Computed values

| crystal | case | functional | remark | formation energy of the -1 charge state [eV] | formation energy of the -2 charge state [eV] |
|---|---|---|---|---|---|
| carbon vacancy near the interface of SiO$_{2}$ with the two polar faces of 4H-SiC in model 3 | 3.2 Å into the 4H-SiC from interface 2, the C face, (000-1), of 4H-SiC against SiO2, at a site bonded to 4 Si, Fermi level at the VBM of 4H-SiC, against graphite | DFT-r2SCAN | one site in one model; the carrier is trapped on other atoms nearby; involves a charge that breaks a bond of the interface's own; not checked against measurements | 6.61 | 8.75 |